First-principles data

- gaseous MoCl5(SH), name: pentachloro(sulfanyl)molybdenum: ωB97M-V without VV10//ωB97X-D3(BJ) (remark: not checked against measurements) mean static electronic polarizability 22.8 Å³
- gaseous Hf(CH2SiMe3)Cl3, name: trichloro(trimethylsilylmethyl)hafnium: ωB97M-V without VV10//ωB97X-D3(BJ) (remark: not checked against measurements) mean static electronic polarizability 23.0 Å³